Calculated properties

- glassy InGaZnO4, O atom (bonded to 2 In and 1 Ga; 2.86 Å from the defect) at an O vacancy holding two H (charge +2; as one H on metal and a hydroxyl; the missing O was bonded to 3 In and 1 Zn; nearest metals Zn at 1.7 Å, In at 2.2 Å, In at 2.3 Å, In at 2.5 Å and Zn at 3.0 Å): LAK on r²SCAN geometries (remark: such values missed their lab check; a learned potential made the glass) ¹⁷O NMR quadrupolar coupling parameter C_Q 5.35 MHz